First-principles data

compound; space group; system; observed; theory; calculated band gap E_g [eV]
Cr₂Mn; Cmcm; (010) biaxial strain, ε = -1.6%; -; HSE06 hybrid DFT; 0.00
BiTaO4; P2/c; -; BiTaO4 (phase not stated): band gap = 2.7 eV; DD-r2SCANH+SOC; 3.79
CaO2; C2/c; +3% uniaxial strain along [010]; -; WC; 3.12
Sc₂AlN₃; I4/mmm; (001) biaxial strain, ε = +1%; -; PBE0; 2.04
rhombohedral LaCuO₃; -; (101̄0) biaxial strain, ε = -1%; -; TM; 0.00
TaPt₂SeS₄Te; Cm; -; -; HSE06+D3(BJ); 0.00
delta-WC; -; (112̄0) biaxial strain, ε = +1.5%; unstrained WC (P-6m2): band gap = 0 eV (a metal, no gap); r2SCAN+SOC; 0.00
SrMgZnN₂; I4mm; -; -; HSE06 hybrid DFT; 0.87
K₂NaH₂F; Cm; -; -; r2SCAN meta-GGA; 3.79
Hf₂Sn; Cmmm; under biaxial strain of +2% in the (100) plane, other dimensions fixed; -; r2SCAN-L; 0.00
CaTl₂I₄; C2/m; -1.2% uniaxial strain parallel to [010]; -; evGW0@PBEsol; 3.74
Y2SH4; R-3m; -; -; HSE06 hybrid DFT; 1.88
MnNi₃S₄; P4̄3m; (110) biaxial strain, ε = -1.5%; -; DFT (PBEsol); 0.00
2H-SnS₂; P3̄m1; -; band gap = 2.2 eV (2H, indirect); HSE06+D3(BJ); 2.34
KAlSeTe; I212121; -; -; r2SCAN meta-GGA; 3.08
Sc₃InAlN₅; Imm2; -; -; HSE06 hybrid DFT; 2.20
NaAgF₂; P2₁/m; +2% [100] uniaxial strain, lateral dimensions fixed; -; DD-RSH-CAM; 5.65
PdGeTe₄; P2/m; -; -; HSE06 hybrid DFT; 0.00
Lu₂HfO₅; C2/c; -; -; DD-RSH-CAM; 7.67
In₄AlP₃Sb₂; Imm2; -; -; HSE06 hybrid DFT; 0.72
BClBrI; P2₁/m; -; -; HSE06+D3; 4.54
YHfAl; P4/nmm; -; -; HSE12s+SOC; 0.00
K₅Li₃O₄; P4̄3m; -; -; evGW0@r2SCAN; 3.79
Lu₂CuAu; Fm3̄m; -; -; vdW-DF-C09; 0.00
KNaTl₂Cl₄; P2/m; cell parameters taken from KNaTl₂Br₄; -; DFT (PBEsol); 3.35
Ti₃Mo₂Pt; P4/mmm; at 6 GPa; -; HSE06 hybrid DFT; 0.00
BaMg₃; P6₃/mmc; cell parameters taken from CaMg₃; -; N12-SX; 0.00
Ba3PdAs4; Immm; -; -; DFT-LDA; 0.00
FrRbLuInI₆; F4̄3m; -; -; DFT-LDA; 2.34
CuAlTe2; I-42d; -; band gap = 2.06 eV; PBEsol+D3; 1.41
K2Ag2ThS4; C2/m; -; -; B3PW91; 2.86
InAuSb₂; Pmm2; -; -; HSE12s+SOC; 0.00